Task: estimate the the Wannier-Mott model (on r²SCAN's masses and permittivity) result for orthorhombic TlI (remark: by the Wannier-Mott model).
Answer: calculated binding energy of the exciton that the optical gap counts 0.06 eV

Q: What does the Wannier-Mott model (on r²SCAN's masses and permittivity) give for MgGa₂S₄ [I-4, tetragonal] (remark: by the Wannier-Mott model)?
A: The calculated binding energy of the exciton that the optical gap counts is 0.11 eV.

Q: What does the Wannier-Mott model (on r²SCAN's masses and permittivity) give for NaSrP [P-62m, hexagonal] (remark: by the Wannier-Mott model)?
A: The calculated binding energy of the exciton that the optical gap counts is 0.05 eV.

Q: What does the Wannier-Mott model (on r²SCAN's masses and permittivity) give for BaMgAsH [P31m]?
A: The calculated binding energy of the exciton that the optical gap counts is 0.07 eV.

Task: estimate the the Wannier-Mott model (on r²SCAN's masses and permittivity) result for zinc-blende ZnSe.
Answer: calculated binding energy of the exciton that the optical gap counts 0.03 eV

Task: estimate the the Wannier-Mott model (on r²SCAN's masses and permittivity) result for InSnBr3 [Cmcm].
Answer: calculated binding energy of the exciton that the optical gap counts 0.09 eV